Calculated properties

r2SCAN+rVV10 run on α-cristobalite SiO2(101) with 4.9 single silanols per nm², gain peak (mostly the symmetric N-H stretch of weakly hydrogen-bonded NH2 bonded to N) in the infrared difference spectrum (after less before, reacting groups only, field normal to the surface, 20 cm-1 line width) of the step O-MoCl4* + N2H4 → O-MoCl3(NHNH2)* + HCl (earlier: MoCl5 binds at O-H and loses Cl as HCl), 1.6 nm² cell (remark: such values missed their lab check in r2SCAN+rVV10; the product may have lower forms) finished: band position (harmonic approximation) = 3428 1/cm